crystal & case & method & remark & shift caused by doping in the lowest of the levels split from the top of the valence band [eV] & spectral weight of the lowest sublevel of the split valence band edge [%] & valence band edge shift due to doping (second split component from the bottom) [eV] & Bloch spectral weight of the second level of the split VBM in order of increasing energy [%] \\
\hline
SiC (polytype 3C, space group F-43m, dopant S, Si-site dopant occupancy 3.12%, concentration 1.5×10²¹ cm⁻³) & periodic array of neutral dopants, at the undoped r2SCAN lattice, site symmetry 3m, no spin-orbit coupling & TASK on r2SCAN geometries & not checked against measurements & -0.069 & 64 & 0.149 & 27 \\